Simulation summary

HSE06 hybrid DFT predicts that orthorhombic FrKMnF5 [Pmmm, no. 47] has a compression modulus of 22 GPa. r2SCAN meta-GGA predicts that orthorhombic HfZr5GaSb2 [Amm2, no. 38] (-1% biaxial strain in the (001) plane) has a density of states N(E) averaged over approximately EF ± 0.2 eV of 0.327 states/eV per atom, a strain-induced change in total energy of 2.907 meV per atom and an average in-plane stress (tensile positive) of -2.170 GPa. PET-OMat-S (machine-learned potential) predicts that orthorhombic Sr2Cr3O3S2 [Pbam, no. 55] has a lowest zone-center optical phonon frequency (negative if imaginary) of 57.05 cm^-1. DFT-LDA gives tetragonal TiTaGe [P4/nmm, no. 129] a density of states N(E) averaged over approximately EF ± 0.2 eV of 0.613 states/eV per atom. AM05 predicts that tetragonal CrOF2 [P4/mmm, no. 123] (remark: not the ground state) has a magnetization M of 0.5 μB per atom. PET-OMat-S (machine-learned potential) predicts that wolframite NiWO4 (+1.5% uniaxial strain along [010]) has a strain-induced change in total energy of 1.376 meV per atom and an applied uniaxial stress (σ > 0 for tension) of 2.564 GPa. r2SCAN+D3(BJ)-ATM gives triclinic C12H10Cl2HgN2O4 [P-1, no. 2] (at 0.5 GPa) a calculated electronic band gap of 2.4 eV. HSE06 hybrid DFT gives tetragonal YSi2 (+3.6% biaxial strain in the (001) plane, other dimensions held) a density of states N(E) averaged over approximately EF ± 0.2 eV of 0.334 states/eV per atom, a strain-induced change in total energy of 27.40 meV per atom and an average in-plane stress (tensile positive) of 5.867 GPa. DFT (PBEsol) predicts that tetragonal CaCdMo2O8 [I-4, no. 82] has a lowest zone-center optical phonon frequency (negative if imaginary) of 98.22 cm^-1, a ⟨ε∞⟩ of 4.551, a strong-absorption edge at α = 10 × 10⁴ cm⁻¹ of 3.674 eV, a reflectivity R(λ = 589 nm) of 18.48 %, a refractive index at 589 nm of 2.508 and an extinction coefficient k at 589 nm of 0.000. vdW-DF2 gives tetragonal TaCo4Al5 [P4/mmm, no. 123] (+0.5% biaxial strain in the (001) plane) a cell volume per atom of 13 Å³/atom. PET-MAD-S 1.6 (machine-learned potential) predicts that SnGe3STeSe2 [Pm] (Pm order with 46% unlike pairs) has a cell volume per atom of 25 Å³/atom. rigid-ion Morse (force field) gives LiMgFeO3 [Imm2] a cell volume per atom of 9 Å³/atom.